formula & space group & case & theory & result \\
\hline
GaHf₂Ge & P2₁/m & (0 1 1) surface plane & DFT-r2SCAN & surface energy per unit area 1.81 J/m^2 \\
SnGa₄O₈ & C2/m & - & an optimally tuned hybrid with spin-orbit coupling & calculated band-gap energy 5.03 eV \\
Ni₄Nd₃Si₄ & Immm & - & DFT-r2SCAN & theoretical density 6.86 g/cm^3; energy relative to competing phases 141 meV atom⁻¹; electronic DOS g(EF) 0.58 per eV per atom \\
AlFe₃C & R3̄m & (101̄1) surface plane & DFT-r2SCAN & ΔE_O* (r2SCAN) -0.80 eV; ΔE_N* (r2SCAN) -0.55 eV; E_ads(N) − E_ads(O) (r2SCAN) 0.247 eV \\
CdTl₂GeTe₄ & I4̄2m & (1 1 0) surface plane & r²SCAN+rVV10 & E_vac − E_VBM 4.48 eV \\
PtCa₁₆Si₇O₃₂ & P1 & - & DFT-r2SCAN & mean atomic volume 13.9 Å³/atom \\
NiBa₃O₄ & R3̄c & - & DFT-HSE06 & calculated Eg (direct) 3.62 eV \\
In₂CdGd & Cmcm & - & DFT-r2SCAN & total magnetic moment per atom 0.00 μB per atom \\
ordered BeSn₀.₅Ge₀.₅P₂ & I4̄ & Cr substitutional on Ge & the study of a defect (r²SCAN, against HSE06's band edges) & ΔHf of the defect at EF = E_VBM + Eg/2 in its most favorable growth limit 1.30 eV; defect formation energy E_f (most stable site, EF at mid-gap, growth conditions favoring the defect) 1.30 eV \\
AlFeSr₂O₆ & P4/mmm & - & DFT-r2SCAN & shear modulus G 105 GPa; Young's modulus (Y) 261 GPa \\
Ru₂SrBa₃O₉ & C2/c & (0 1 1) surface plane & DFT-r2SCAN & surface energy per unit area 1.01 J/m^2 \\
HfMg₂Sc₂ & P6₃/mmc & - & DFT-r2SCAN & average surface energy of the equilibrium crystal shape 1.10 J/m^2; proportion of the equilibrium particle surface occupied by the dominant facet type 30 %; particle flatness (Wulff model) 1.27; Wulff shape elongation 1; sphericity Ψ of the equilibrium particle shape 0.93; formation energy E_f of 5 nm NPs 0.217 eV per atom \\
Ti4MoN4 & I4/m & neutral N vacancy, N-rich & DFT-r2SCAN & defect formation enthalpy ΔHf 3.48 eV \\
InNi₄Sb & Cmcm & - & DFT-r2SCAN & bulk elastic modulus 154 GPa \\
Zr3AlN & Cmcm & (011) surface & r²SCAN+rVV10 & E_vac − EF 3.72 eV \\
In3AsSe3 & Pmm2 & - & DFT-r2SCAN & total magnetic moment per atom 0.00 μB per atom \\